First-principles data

Calculations on MgTe₄Y₂ (Fd3̄m) with r2SCAN yield a magnetization M of 0.00 μB/atom.